[r2SCAN] V6ZnGa (space group Amm2): magnitude of C_Q(Ga) = 1.50 MHz, highest ν_NQR(Ga) = 0.755 MHz
[r2SCAN] orthorhombic TiNb2Ir5 (space group #55): magnitude of C_Q(Nb) = 12.8 MHz, highest ν_NQR(Nb) = 2.07 MHz